Computed values

| crystal | space group | case | functional | remark | result |
|---|---|---|---|---|---|
| Si on the Al site at the coincidence interface between IrAl(110) and Ta-terminated TaN(0001) in the WC structure | - | one solute atom per 1.14 nm², matched at 9:16 surface cells, rotated by 5.9°, TaN strained by -0.4% and -4.2% | r²SCAN | not checked against measurements; an idealized interface, with no sites tried inside the TaN; the host has moments that may be an artifact; the conductor would break within itself first | free-surface segregation energy E_seg^FS (solute on the TaN fracture surface, referenced to a substitutional site in bulk IrAl, negative if bound) 1.45 eV |
| the aqueous cleavage of the In-O bond of In(OH)2(H2O)-OIn(OH)2(H2O) (a cluster model of In2O3) by HF2⁻ with NH4⁺ | - | 3 further explicit waters, etchant at 1 mol/L, its parts already together, a path on which the metal first binds the new group | ωB97M-V/C-PCM//B3LYP-D4 | this method missed its lab check; includes the metal's uptake of water; the metal may hold too few waters; forms with a further bridge, which can be much lower, were left out | ΔG of the product complex vs. separated reactants (25 °C) -91.0 kJ mol⁻¹ |
| lone Na ad-atom on Au(100) | - | - | RPBE | the same calculation in r2SCAN+rVV10 missed its lab check on metal adatoms | adatom adsorption energy, E_ads = E(slab+atom) − E(slab) − E(atom) -2.130 eV |
| amorphous indium-gallium oxide (1:1 In:Ga) | - | O atom (bonded to 3 Ga; 3.95 Å from the defect) at an O vacancy (charge +2; the missing O was bonded to 2 In and 2 Ga; nearest metals Ga at 2.0 Å, Ga at 2.1 Å, In at 2.4 Å, In at 2.5 Å and Ga at 3.2 Å) | HSE06 on r2SCAN geometries | such values missed their lab check; a learned potential made the glass | C_Q (e²qQ/h) of ¹⁷O 5.99 MHz |
| monoclinic HfO2 | P21/c | Tc on Hf's site, charge +1, spin 1, about C1 symmetry, nucleus: O with 1 Tc at 2.13 Å, 3 Hf at 2.19 to 2.27 Å and 2 O at 2.42 to 2.44 Å, 2.13 Å from the atom with the most spin | DD-PBE0 on HSE06 geometries | - | ¹⁷O Fermi contact term 1.89 MHz; anisotropic ¹⁷O hyperfine coupling constant b (A∥ = a + 2b) 3.31 MHz; eQV_zz/h at the ¹⁷O nucleus -4.29 MHz; Voronoi atomic spin population ρ -0.002 electrons |
| Si(111), with one OH on each top Si atom, after replacing 0.9 OH per nm² by Cl | - | reaction OH(surface) + HCl(g) → Cl(surface) + H2O(g), 1.15 nm² cell | RPBE//r2SCAN+rVV10 | r2SCAN+rVV10 missed its lab check on metals | average reaction energy from zero to this coverage -0.15 eV |
| Ga7AlAs8 | F-43m | Hf on Al's site, an ordered alloy | HSE | this method missed its lab check | most positive stable charge state 1 e; lower end of the stable charge-state range 0.00 e |
| amorphous In-Ga-Zn-O (In:Ga:Zn = 3:1:1) | - | O atom (neighbours Zn at 1.91 Å (which has 4 O), Zn at 2.04 Å (5 O), In at 2.11 Å (5 O), In at 2.24 Å (6 O)), defect-free, quenched sample 8, 1 eV broadening, energy scale calibrated to ZnO's measured peak | LAK with a full core hole on r2SCAN geometries | not checked against measurements; a learned potential made the glass | absolute height of the 1st of 2 peaks in the oxygen K-edge absorption spectrum 1.05 Mb; σ_abs at O K-edge peak 2 of 2 0.61 Mb |